Calculated properties

ordered In0.2Sc0.2Al0.6N (R3m, no. 160)
functional: DFT (r2SCAN)
hole conductivity effective mass (directional harmonic mean): 0.802 m_e